Calculated properties

Rb₃V₂Br₉ in P6₃/mmc, hexagonal by r²SCAN+U+rVV10 → computed smallest direct gap 1.15 eV
BaZnP in C2/m, monoclinic by DFT-HSE06 → computed smallest direct gap 0.52 eV, computed energy gap including spin-orbit interaction 0.07 eV, computed lowest direct energy gap with spin–orbit effects 0.52 eV
CeGaTe₂ in P2₁/m, monoclinic by r²SCAN+rVV10 → computed smallest direct gap 0.77 eV, computed energy gap including spin-orbit interaction 0.69 eV
RbScVBr6 in P-31c by r²SCAN+U+rVV10 → computed smallest direct gap 2.23 eV
C₂₄H₁₂Cl₄O₈S₈ in C2/m, monoclinic by DFT-HSE06 → computed smallest direct gap 0.84 eV, computed energy gap including spin-orbit interaction 0.80 eV
NaPdPSe₄ in I4/mcm, tetragonal by DFT-HSE06 → computed smallest direct gap 2.20 eV, computed energy gap including spin-orbit interaction 1.68 eV
C₅H₁₁ClN₄O in P2₁, monoclinic by DFT-HSE06 → computed smallest direct gap 5.40 eV, computed energy gap including spin-orbit interaction 5.32 eV
RbNaScF₅ in C2/c, monoclinic by DFT-HSE06 → computed smallest direct gap 8.77 eV, computed energy gap including spin-orbit interaction 8.75 eV